Simulation summary

Crystal; Space group; System; Method; Remark; Result
beta-silicon nitride; P6_3/m; C_{i}, charge -1, spin 1/2, about Cs symmetry, nucleus: N with 3 Si at 1.69 to 1.78 Å, 2.48 Å from the atom with the most spin, mean of 2 alike; HSE06 hybrid DFT; -; "¹⁴N isotropic hyperfine coupling constant 1.85 MHz; dipolar hyperfine coupling T of ¹⁴N (A∥ = A_iso + 2T) 2.03 MHz; CQ(¹⁴N) -2.18 MHz; ηQ 0.07; integrated spin magnetization in the atom's Voronoi volume 0.032 electrons; l = 0 projected spin population in the atom's PAW sphere 0.001 electrons"
AlN (aluminum nitride); -; C_{N}, charge +2, spin 1/2, about Cs symmetry, nucleus: N with 4 Al at 1.84 to 1.91 Å, 3.16 Å from the atom with the most spin, mean of 2 alike; DD-PBE0 on HSE06 geometries; "this charge is never the stable one; the ground state is unsure"; "¹⁴N isotropic hyperfine coupling constant 5.74 MHz; dipolar hyperfine coupling T of ¹⁴N (A∥ = A_iso + 2T) 2.33 MHz; integrated spin magnetization in the atom's Voronoi volume 0.042 electrons"
4H-silicon carbide; P6_3mc; C_{i}–N_{i} center, 4H polytype, charge 0, spin 1/2, about C1 symmetry, nucleus: N with 1 C at 1.43 Å and 2 Si at 1.65 to 1.72 Å, part of the defect, 2.22 Å from the atom with the most spin; PBEsol on HSE06 geometries; this charge is never the stable one; "¹⁴N isotropic hyperfine coupling constant -0.19 MHz; dipolar hyperfine coupling T of ¹⁴N (A∥ = A_iso + 2T) -0.46 MHz; integrated spin magnetization in the atom's Voronoi volume 0.019 electrons"
wurtzite GaN; P63mc; Al on Ga's site next to interstitial N, charge 0, spin 1/2, about C1 symmetry, nucleus: N with 1 N at 1.36 Å, 2 Ga at 1.89 to 1.95 Å and 1 Al at 2.15 Å, part of the defect, 1.36 Å from the atom with the most spin; PBEsol on HSE06 geometries; -; "¹⁴N isotropic hyperfine coupling constant 4.75 MHz; dipolar hyperfine coupling T of ¹⁴N (A∥ = A_iso + 2T) 14.1 MHz; CQ(¹⁴N) -4.09 MHz; integrated spin magnetization in the atom's Voronoi volume 0.260 electrons"
Si2N2O (disilicon dinitride oxide); Cmc2_1; Zn_{Si}, charge 0, spin 1, about C1 symmetry, nucleus: N with 2 Si at 1.73 to 1.74 Å and 1 Zn at 1.99 Å, with the most spin, mean of 2 alike; HSE06 hybrid DFT; -; "¹⁴N isotropic hyperfine coupling constant 13.2 MHz; dipolar hyperfine coupling T of ¹⁴N (A∥ = A_iso + 2T) 18.5 MHz; CQ(¹⁴N) 4.86 MHz; ηQ 0.40; integrated spin magnetization in the atom's Voronoi volume 0.796 electrons; l = 0 projected spin population in the atom's PAW sphere 0.019 electrons"